- HfCo4Ge6 [I-42m], (001) surface, 12.8 Å film: r2SCAN+rVV10 work function 5.12 eV
- ordered Ba0.5Sr0.5Au2, (100)-oriented film, thickness ≈ 7 Å, indexed as {11-20} in the underlying hexagonal cell, Ni substituted for the outermost Au: r²SCAN (remark: doubtful) work function 3.13 eV
- Ru5Pt4(001) [I4/mmm, tetragonal], 5.7 Å thick layer: r²SCAN work function 5.09 eV
- Fe3Ni2 [Pmna], (001) surface, 11.3 Å film: PBEsol work function 4.69 eV
- TiMo2Al2, (100)-oriented film, ~10 Å thick, indexed on the ordered crystal's axes, outermost Al replaced by Pt: optB88-vdW work function 4.12 eV
- NpPd3 [P63/mmc], (0001) surface, 16.5 Å film: PBEsol work function 3.94 eV
- InSn(001) [Pmmn, orthorhombic], 20.1 Å thick layer: PBEsol work function 4.04 eV
- Ti3WRu2(110) [P4/mmm, tetragonal], 8.7 Å thick layer: MS0 work function 4.60 eV